r²SCAN gives a Zn atom (bonded to 4 O and 1 H; to 5 O without the defect; 2.08 Å from the defect) at an O vacancy holding two H (charge +2; as one H on metal and a hydroxyl; the missing O was bonded to 2 Ga and 1 Zn; nearest metals Ga at 1.8 Å, Ga at 1.9 Å, Zn at 2.1 Å, Ga at 2.5 Å and Ga at 3.7 Å) in amorphous In-Ga-Zn oxide (In:Ga:Zn = 2:1:1) (remark: not checked against measurements; a learned potential made the glass; without the cell's charged background, about 0.2 eV higher per unit of positive charge; with the core hole its sign may differ) an initial-state Zn 1s binding-energy shift (relative to its element's mean in the defect-free film) of 0.94 eV and an initial-state Zn 1s binding-energy shift (relative to the same atom without the defect) of 0.66 eV.
transition-state theory on rev-vdW-DF2//r2SCAN+rVV10 predicts that the reaction MoOCl4 → MoOCl3* + Cl* at a full inhibitor layer of trimethoxy(propyl)silane (bound by Si(nPr)(OMe)3 → SiC5H13O2* + CH2O* + ½ H2; 2.0 per nm²) on bare W(110) slab (A = 1.48 nm², P = 10 Pa) (remark: not checked against measurements; a product has no bond to the surface, and might desorb; each molecule is taken to wait as the bound ion; the adsorbed precursor is ionized, so this holds only at about one per cell; the inhibitors move aside, over an unknown barrier; the product can fall back, so it assumes a further step that takes 1 s; with estimated vibrations) has a log10 of the net rate per site in s⁻¹, ignoring competing reactions (250 °C) of -1.6, a log10 of the net rate per site in s⁻¹, ignoring competing reactions (400 °C) of -1.5 and a log10 of the net rate per site in s⁻¹, ignoring competing reactions (550 °C) of -1.5.